Computed values

When the reaction N-H* + N-Zr(NMe2)3* → (N)2Zr(NMe2)2* + HNMe2 (later ligand exchange; following N-H* + Zr(NMe2)4 → N-Zr(NMe2)3* + HNMe2; the grafted Zr is bonded to one NH and one NH2 of the surface) on β-Si3N4(0001) with 6.0 NH2 and 6.0 NH per nm² (1.50 nm² cell) is calculated with HSE06-D3(BJ)//r2SCAN+rVV10 (remark: may be largely strain), the calculated electronic gap of the thin slab model with its surface states following the reaction and release of any volatile product is 3.98 eV, the slab HOMO energy vs. vacuum after reaction (any gas-phase product removed) is -5.10 eV and the position of the reacted slab's lowest empty electronic state relative to E_vac after release of any product gas is -1.12 eV.

We ran HSE06-D3(BJ)//r2SCAN+rVV10 on the etch step *GaBr2 + Br2(g) → *GaBr2-Br + Br (on 1 P), where Br is shared with Ga (Br2 splitting its Br-Br bond; once the site has reacted with 2 Br2) on bare GaP(110) (1.25 nm² cell) (remark: its k-points omit Γ, so the gap may be too wide; the molecule first splits at other atoms; the saddle covers only a later part of the step) and found that its calculated gap between the highest occupied and lowest unoccupied levels of the thin slab at the TS, including surface states is 2.32 eV.